First-principles data

At the r2SCAN meta-GGA level, CaCrOTe in Pmn21 (remark: doubtful) shows an atomic volume of 21 Å^3/atom.
According to ωB97X, triclinic AgSnBr3 (silver tin bromide) in P1, #1 has a computed band gap of 7.4 eV.
At the M06-HF level, rhombohedral AlSbO3 in R3m, #160 shows a computed band gap of 10.7 eV.
According to r2SCAN meta-GGA, monoclinic ordered FrKBr0.5Cl1.5 in Pm, #6 has a formation enthalpy of -2.1 eV atom⁻¹.
At the LAK level, cubic Ta-W-Cr compound TaWCr2 in Fm-3m, #225 shows an electronic DOS in a window of about ±0.2 eV centered on the Fermi energy of 0.566 states/eV per atom and an average band velocity magnitude at EF of 5.026 10⁵ m/s.
According to HSE06 hybrid DFT, tetragonal ZnAl2HfN4 (zinc aluminum hafnium nitride) in I-42m, #121 has an atomic volume of 12 Å^3/atom.
At the PET-OMAD-S+D3(BJ) (machine-learned potential) level, rhombohedral ordered Ga0.2Al0.8As in R3m, #160 shows an atomic volume of 22 Å^3/atom.
At the r2SCAN meta-GGA level, monoclinic Ca-Ni-Zn-Al compound CaNi3ZnAl in P2/m, #10 (uniaxial strain ∥ [100]: -1%) shows a lattice parameter a of 4.907 Å, a b lattice parameter of 3.965 Å, a length of lattice vector c of 5.106 Å, a ρ of 5.816 g cm⁻³, an average distance from each atom to its closest neighbor of 2.522 Å and a minimum distance from Zn to its nearest neighbors of 2.541 Å.